Task: estimate the ωB97X-D3(BJ) result for gaseous Ru(N(CH3)2)Cp(CO)2.
Answer: dipole moment 3.09 D

Task: estimate the scalar-relativistic r2SCAN result for a pair of neutral Ar and Ga atoms in vacuum (lowest electronic state found, positive when Ga carries the partial positive charge).
Answer: permanent dipole moment (PDM) at R = 0.2 Å 0.18 D, permanent dipole moment (PDM) at R = 0.25 Å -0.19 D, permanent dipole moment (PDM) at R = 0.3 Å -1.29 D, permanent dipole moment (PDM) at R = 0.35 Å -3.72 D, permanent dipole moment (PDM) at R = 0.4 Å -3.82 D and permanent dipole moment (PDM) at R = 0.45 Å -5.07 D

Q: What does PBE0-D3(BJ) give for gaseous PbEt4?
A: The dipole moment is 0.17 D, the HOMO energy, E_HOMO is -6.67 eV, the calculated frontier orbital energy gap is 6.33 eV, the E_ZPVE is 679.0 kJ mol⁻¹, the absolute entropy at 298 K (standard state) is 545 J/(mol K) and the harmonic vibrational frequency of the most intense IR band is 3026 cm^-1.

Q: What does scalar-relativistic r2SCAN give for an isolated pair of neutral Rb and Ba atoms (lowest electronic state found, positive if the Ba end is positive)?
A: The permanent dipole moment (PDM) at R = 3.75 Å is -3.68 D and the permanent dipole moment (PDM) at R = 4 Å is -1.53 D.

Q: What does ωB97M-V without VV10//ωB97X-D3(BJ) give for gaseous FeO (name: iron monoxide)?
A: The dipole moment is 5.71 D.

Q: What does scalar-relativistic r2SCAN give for a pair of neutral Kr and Ta atoms in vacuum (lowest electronic state found, positive when Ta carries the partial positive charge)?
A: The permanent dipole moment (PDM) at R = 0.8 Å is -2.87 D, the permanent dipole moment (PDM) at R = 0.9 Å is -2.10 D, the permanent dipole moment (PDM) at R = 1 Å is -1.43 D, the permanent dipole moment (PDM) at R = 1.1 Å is -1.66 D, the permanent dipole moment (PDM) at R = 1.2 Å is -0.81 D and the permanent dipole moment (PDM) at R = 1.3 Å is -0.54 D.

Task: estimate the ωB97M-V without VV10//ωB97X-D3(BJ) result for gaseous BBr3(OMe2) (name: tribromo(dimethyl ether)boron).
Answer: dipole moment 6.17 D

Task: estimate the PBE0-D3(BJ) result for gaseous BiEtCl2.
Answer: dipole moment 3.93 D, HOMO energy, E_HOMO -7.46 eV, calculated frontier orbital energy gap 5.56 eV, E_ZPVE 175.8 kJ mol⁻¹, absolute entropy at 298 K (standard state) 388 J/(mol K) and harmonic vibrational frequency of the most intense IR band 318 cm^-1

Task: estimate the rev-vdW-DF2 result for gaseous Zn(tmeda)Cl2 (from the crystal with space group P21/c, 4 formula units per primitive cell).
Answer: dipole moment 8.17 D, minimum harmonic wave number 37 cm^-1, mean r(Zn–Cl) 2.189 angstrom and mean r(Zn–N) 2.186 angstrom

Task: estimate the ωB97M-V without VV10//ωB97X-D3(BJ) result for gaseous ZnEt2(OH2) (name: aquadiethylzinc).
Answer: dipole moment 2.55 D

Q: What does ωB97X-D3(BJ) give for gaseous Pt(MeCp)(SiH3)(CH3)2?
A: The dipole moment is 2.37 D.

Task: estimate the PBE0-D3(BJ) result for gaseous BMe2(OMe).
Answer: dipole moment 1.32 D, HOMO energy, E_HOMO -8.10 eV, calculated frontier orbital energy gap 7.89 eV, E_ZPVE 315.4 kJ mol⁻¹, absolute entropy at 298 K (standard state) 347 J/(mol K) and harmonic vibrational frequency of the most intense IR band 1377 cm^-1

Task: estimate the ωB97M-V without VV10//ωB97X-D3(BJ) result for gaseous Cr(CO)2 (name: dicarbonylchromium) (remark: spin-contaminated).
Answer: dipole moment 3.32 D

Task: estimate the ωB97X-D3(BJ) result for gaseous Si(CH3)2(N(CH3)2)(NHNH2).
Answer: dipole moment 1.47 D

Task: estimate the PBE0-D3(BJ) result for gaseous [Al(NEtMe)3]2.
Answer: dipole moment 0.84 D, HOMO energy, E_HOMO -5.53 eV, calculated frontier orbital energy gap 5.25 eV, E_ZPVE 1757.9 kJ mol⁻¹, absolute entropy at 298 K (standard state) 898 J/(mol K) and harmonic vibrational frequency of the most intense IR band 1038 cm^-1

Q: What does ωB97M-V without VV10//ωB97X-D3(BJ) give for gaseous La(NH2)2 (name: diamidolanthanum)?
A: The dipole moment is 0.21 D.

Task: estimate the scalar-relativistic r2SCAN result for an isolated pair of neutral Se and Kr atoms (lowest electronic state found, positive if the Kr end is positive).
Answer: permanent dipole moment (PDM) at R = 2.2 Å 3.24 D, permanent dipole moment (PDM) at R = 2.4 Å 2.98 D, permanent dipole moment (PDM) at R = 2.6 Å 1.47 D, permanent dipole moment (PDM) at R = 2.8 Å 1.10 D, permanent dipole moment (PDM) at R = 3 Å 0.78 D and permanent dipole moment (PDM) at R = 3.25 Å 0.49 D

Task: estimate the ωB97M-V without VV10//ωB97X-D3(BJ) result for gaseous GaCl2(OSiH3) (name: dichloro(siloxo)gallium).
Answer: dipole moment 0.47 D

Task: estimate the scalar-relativistic r2SCAN result for a pair of neutral Sc and Mn atoms in vacuum (lowest electronic state found, positive when Mn carries the partial positive charge).
Answer: permanent dipole moment (PDM) at R = 0.2 Å 1.44 D, permanent dipole moment (PDM) at R = 0.25 Å -2.43 D, permanent dipole moment (PDM) at R = 0.3 Å -2.50 D, permanent dipole moment (PDM) at R = 0.35 Å -2.61 D, permanent dipole moment (PDM) at R = 0.4 Å -2.69 D and permanent dipole moment (PDM) at R = 0.45 Å -2.74 D

Q: What does scalar-relativistic r2SCAN give for an isolated pair of neutral Sc and Sb atoms (lowest electronic state found, positive if the Sb end is positive)?
A: The permanent dipole moment (PDM) at R = 2 Å is -4.60 D, the permanent dipole moment (PDM) at R = 2.2 Å is -5.71 D and the permanent dipole moment (PDM) at R = 2.4 Å is -6.34 D.

Task: estimate the ωB97M-V without VV10//ωB97X-D3(BJ) result for gaseous MoO2(NEtMe) (name: (ethylmethylamido)dioxomolybdenum).
Answer: dipole moment 5.48 D

Task: estimate the ωB97M-V without VV10//ωB97X-D3(BJ) result for gaseous Zr(OMe)2 (name: dimethoxozirconium) (remark: a ground state's spin is unsure; spin-contaminated).
Answer: dipole moment 1.64 D

Q: What does ωB97X-D3(BJ) give for gaseous BH3?
A: The dipole moment is 0.00 D.

Q: What does rev-vdW-DF2 give for gaseous TiC12Cl2H31N3, the monomer of Ti2(C4H11N)4(NtBu)2Cl4 (C4H11N has SMILES CC(C)(C)N) (from the crystal with space group P21/c, 2 formula units per primitive cell)?
A: The dipole moment is 9.15 D.

Q: What does PBE0-D3(BJ) give for gaseous Hhfac (Hhfac: hexafluoroacetylacetone (enol), hfac: hexafluoroacetylacetonate)?
A: The electric dipole moment is 0.74 D, the HOMO eigenvalue is -8.54 eV, the calculated HOMO-LUMO gap (E_LUMO − E_HOMO) is 5.53 eV, the zero-point energy, E_ZPE is 204.9 kJ mol⁻¹ and the standard molar entropy S°_m(298 K) is 447 J/(mol K).

Task: estimate the ωB97M-V without VV10//ωB97X-D3(BJ) result for gaseous O2 (name: oxygen).
Answer: dipole moment 0.00 D

Q: What does ωB97M-V without VV10//ωB97X-D3(BJ) give for gaseous PCl2(NHtBu) (name: (tert-butylamino)dichlorophosphine)?
A: The dipole moment is 3.43 D.

Q: What does scalar-relativistic r2SCAN give for a pair of neutral H and Ne atoms in vacuum (lowest electronic state found, positive when Ne carries the partial positive charge)?
A: The permanent dipole moment (PDM) at R = 2 Å is 0.22 D, the permanent dipole moment (PDM) at R = 2.2 Å is 0.13 D and the permanent dipole moment (PDM) at R = 2.4 Å is 0.07 D.

Task: estimate the PBE0-D3(BJ) result for gaseous V(OSiMe3)4.
Answer: dipole moment 0.67 D, HOMO energy, E_HOMO -5.99 eV, calculated frontier orbital energy gap 3.94 eV, E_ZPVE 1212.9 kJ mol⁻¹, absolute entropy at 298 K (standard state) 936 J/(mol K) and harmonic vibrational frequency of the most intense IR band 941 cm^-1

Task: estimate the ωB97X-D3(BJ) result for gaseous Cu(CH3N(CH3)CHCH(CH3)O)(dmap) (dmap: 1-dimethylamino-2-propoxide).
Answer: dipole moment 1.17 D

Task: estimate the ωB97M-V without VV10//ωB97X-D3(BJ) result for gaseous HfH3Cl (name: chlorotrihydridohafnium).
Answer: dipole moment 0.41 D

Task: estimate the scalar-relativistic r2SCAN result for a pair of neutral Na and Y atoms in vacuum (lowest electronic state found, positive when Y carries the partial positive charge).
Answer: permanent dipole moment (PDM) at R = 1.8 Å -0.33 D, permanent dipole moment (PDM) at R = 2 Å -0.82 D, permanent dipole moment (PDM) at R = 2.2 Å -1.25 D, permanent dipole moment (PDM) at R = 2.4 Å -1.59 D, permanent dipole moment (PDM) at R = 2.6 Å -1.92 D and permanent dipole moment (PDM) at R = 2.8 Å -2.24 D